## Sn2GeSe6 (P-31m), -1.2% biaxial strain in the (0001) plane
LDA results
strain energy per atom: 2.969 meV/atom
average in-plane stress (tensile positive): -1.699 GPa